La on Ba's site in BaAg2MgV2O8 (P-3) was studied in hybrid DFT (HSE06), where its E(+/0) - E_VBM equals 3.13 eV and its E_CBM - E(+/0) equals 1.30 eV.
The point defect Li_{Mg} in MgCa₄Si₂N₆ (Fddd) was studied in r²SCAN with HSE06 band edges (remark: further charges may be stable), where its number of unpaired electrons in the 0 charge state equals 1 and its number of unpaired electrons in the -1 charge state equals 0.00.